Relaxed structures from a DFT study of Be on B's site next to N on B's site in BN (P63/mmc); at the measured lattice

They can include metastable forms, forms that only their symmetry keeps from distorting, and reference structures, such as a clean host or a free molecule. Many lattices were held, and may come from another functional. Learned potentials proposed many of the starting structures, and made any amorphous part.

A supercell with the defect (82 B, 1 Be and 85 N atoms, charge +1), relaxed in r2SCAN:
168
Lattice="-8.764 6.5056 -6.661 -8.764 6.5056 6.661 8.764 6.5056 -6.661" pbc="T T T"
N -0.015 11.583 -11.657
B -1.279 12.318 -11.657
N -1.254 13.749 -11.657
N 2.506 10.122 -8.352
B -6.258 9.4 -8.329
B -3.754 9.399 -8.325
B -1.252 9.398 -8.326
B 1.254 9.398 -8.329
B 3.761 9.399 -8.336
N -5.006 10.123 -8.325
N -2.501 10.122 -8.327
N 0.003 10.122 -8.338
B -5.005 11.567 -8.326
B -2.501 11.567 -8.323
B 0.001 11.568 -8.326
N -6.257 12.291 -8.322
N -3.753 12.291 -8.322
N -1.249 12.29 -8.328
B -6.257 13.734 -8.324
B -3.751 13.736 -8.319
B -1.249 13.737 -8.32
N -5.005 14.459 -8.311
N -2.501 14.459 -8.319
B -5.003 15.905 -8.317
N -6.258 16.628 -8.302
N -6.278 4.975 -4.997
N -1.243 5.084 -4.998
N 1.261 5.083 -4.997
N 3.762 5.081 -4.997
N 6.259 5.078 -4.996
N -3.747 5.172 -4.997
B -7.547 5.778 -4.996
B -4.96 5.808 -4.997
B -2.484 5.836 -4.997
B 0.004 5.806 -4.997
B 2.507 5.805 -4.997
B 5.002 5.806 -4.996
N -7.505 7.208 -4.996
N -5.032 7.243 -4.997
N 5.011 7.249 -4.997
N -2.492 7.277 -4.997
N 0.005 7.257 -4.997
N 2.509 7.251 -4.997
B -8.766 7.953 -4.996
B -6.265 7.966 -4.996
B -3.755 7.971 -4.996
B -1.241 7.993 -4.997
B 1.257 7.975 -4.997
B 3.757 7.974 -4.997
B 6.256 7.974 -4.996
N -8.762 9.396 -4.996
N -6.267 9.406 -4.996
N -3.762 9.417 -4.996
N -1.25 9.435 -4.997
N 1.258 9.42 -4.997
N 3.762 9.419 -4.997
B -10.012 10.131 -4.996
B -7.518 10.121 -4.995
B -5.01 10.131 -4.996
B -2.508 10.149 -4.997
B 0.007 10.146 -4.997
B 2.51 10.142 -4.997
N -10.008 11.582 -4.996
N -7.52 11.57 -4.995
N -5.015 11.582 -4.996
N -2.515 11.598 -4.997
N 0.009 11.585 -4.997
B -8.763 12.299 -4.995
B -6.271 12.269 -4.996
B -3.766 12.322 -4.996
B -1.244 12.303 -4.997
N -6.283 13.729 -4.996
N -1.237 13.735 -4.997
N -8.754 13.765 -4.995
N -3.785 13.787 -4.997
B -7.506 14.445 -4.995
B -5.06 14.446 -4.996
B -10.016 14.473 -4.995
B -2.472 14.48 -4.997
N -9.996 15.922 -4.996
N -5.189 15.946 -4.997
N -7.486 15.954 -4.995
N -6.299 16.619 -4.996
B -8.791 16.674 -4.996
B -2.499 2.893 -1.682
B 0.002 2.894 -1.672
N -3.754 3.616 -1.685
N -1.249 3.617 -1.671
N 1.254 3.617 -1.666
B -6.257 5.064 -1.669
B -3.752 5.063 -1.678
B -1.25 5.061 -1.674
B 1.254 5.062 -1.669
N -7.509 5.785 -1.677
N -5.006 5.785 -1.675
N -2.502 5.785 -1.671
N 0.002 5.785 -1.665
B -7.51 7.233 -1.664
B -5.006 7.232 -1.667
B -2.503 7.229 -1.669
B 0.001 7.229 -1.666
N -8.761 7.954 -1.665
N -6.258 7.954 -1.668
N -3.754 7.954 -1.667
N -1.25 7.953 -1.662
N 1.255 7.954 -1.653
B -8.762 9.4 -1.659
B -6.258 9.401 -1.663
B -3.754 9.399 -1.666
B -1.252 9.398 -1.666
B 1.254 9.398 -1.663
N -10.013 10.122 -1.66
N -7.51 10.123 -1.665
N -5.006 10.123 -1.666
N -2.501 10.122 -1.664
N 0.003 10.122 -1.654
B -15.021 11.57 -1.663
B -12.516 11.568 -1.654
B -10.014 11.567 -1.658
B -7.51 11.567 -1.661
B -5.005 11.567 -1.666
B -2.501 11.567 -1.668
B 0.001 11.568 -1.666
N -13.77 12.291 -1.657
N -11.266 12.291 -1.66
N -8.762 12.291 -1.666
N -6.257 12.291 -1.669
N -3.753 12.291 -1.669
N -1.249 12.29 -1.664
B -13.77 13.738 -1.664
B -11.267 13.735 -1.662
B -8.763 13.734 -1.664
B -6.257 13.734 -1.667
B -3.751 13.736 -1.673
B -1.249 13.737 -1.672
N -15.022 14.46 -1.663
N -12.518 14.459 -1.664
N -10.014 14.459 -1.668
N -7.509 14.459 -1.678
N -5.005 14.459 -1.681
N -2.501 14.459 -1.673
B -11.263 9.399 -1.649
N -12.518 10.122 -1.646
N -2.499 2.91 1.664
B -3.752 3.635 1.664
N -6.25 5.081 1.664
N -3.746 5.08 1.664
B -7.503 5.805 1.663
B -5 5.804 1.664
B -2.498 5.799 1.665
N -7.497 7.247 1.663
N -4.994 7.249 1.664
N -2.491 7.248 1.665
B -8.75 7.97 1.664
B -6.248 7.973 1.664
B -3.749 7.971 1.665
N -11.196 9.371 1.664
N -8.732 9.414 1.664
N -6.241 9.417 1.664
N -3.741 9.416 1.665
B -9.994 10.125 1.664
B -7.494 10.141 1.664
B -4.998 10.141 1.664
B -2.503 10.142 1.665
Be -12.503 10.16 1.665
N -7.509 5.785 5.006
B -7.51 7.233 4.993
N -8.761 7.954 4.995
